{"compound": "CCHC(C)CH(C)O/Ru(101̄1) adsorption system", "method": "RPBE//rev-vdW-DF2", "remark": "the same calculation in rev-vdW-DF2 missed its lab check", "reaction energy to form it from the gases CH₄, H₂O and H₂ [eV]": 8.71}